Calculated properties

Mn0.25Ti0.75B in Pnma, #62, random alloy by DFT-r2SCAN => enthalpy of formation -0.76 eV/atom
cubic Tl3Ho(110) slab in Pm-3m, #221, terminated by half a layer of Tl, with HoTl beneath by DFT-r2SCAN => displacement of surface thallium atoms away from the middle of the slab -0.06 angstrom
Be2Si2AsP3 in C2, Li on Be's site, in the growth that favours it most by r²SCAN with HSE06 band edges => formation energy E_f of the defect with charge 0 for a Fermi level at the top of the valence band 1.94 eV, formation energy E_f of the defect with charge -1 for a Fermi level at the top of the valence band 2.00 eV
2H-tungsten(IV) sulfide, Re–H complex (Re_W–H_i) by DFT-r2SCAN (remark: the donor level of Re_W is probably too deep) => pair binding energy (Re_W• + H_i• -> (Re_W-H_i)••, energy cost of separating the pair) -0.40 eV, pair binding energy (Re_W× + H_i× -> (Re_W-H_i)×, energy cost of separating the pair) 1.12 eV